r²SCAN predicts that Au replacing Cu (Au_Cu) in stannite-type Cu₂HgSnSe₄ (1 in 8) has a substitutional energy of 0.76 eV.
HSE06 gives Mo₃Ti₂S₅Se₅ [Cm] a density of states within about 0.4 eV of the Fermi energy of 0.260 states/eV per atom.
r²SCAN+rVV10 gives a neutral Bi vacancy in cubic K3Bi [Fm-3m] (32-atom cell) a theoretical largest gap near EF of 0.234 eV and a theoretical energy gap between occupied and unoccupied states of 0.000 eV.
GGA-PBEsol gives Tl16AlGa [C2/m] a density of states within about 0.4 eV of the Fermi energy of 0.443 states/eV per atom and a ΔE_mix vs. I4/mmm Tl₈Al and I4/mmm Tl₈Ga of -0.089 meV/atom.
BEEF-vdW predicts that a free-standing 2D crystal of HgIrCl₆ [C2] (1 layer) has a spin polarisation near the Fermi level of -82.61 % and a maximum atom-resolved spin moment of 0.571 μ_B.
r²SCAN gives BaSr3Ir2O9 [P-3m1] a density of states within about 0.4 eV of the Fermi energy of 0.283 states/eV per atom, a spin polarisation near the Fermi level of -87.52 % and a maximum atom-resolved spin moment of 1.157 μ_B.
GGA-PBEsol predicts that a Cr₂RhN(11-20) slab [R3m] (8.0 Å film) has a density of states within about 0.2 eV of the Fermi energy of 1.141 states/eV per atom.
optB88-vdW predicts that Si substituting for O in RuO2 [P42/mnm] (1 in 16) (remark: doubtful: it includes the strain energy of another functional's geometry) has a substitutional energy of 4.95 eV.